Computed values

| formula | symmetry | method | remark | near-Fermi-level density of states (DOS, window half-width ≈ 0.2 eV) [states/eV per atom] |
|---|---|---|---|---|
| YRu3AlAs | P-6m2 | MGGAC | doubtful | 0.806 |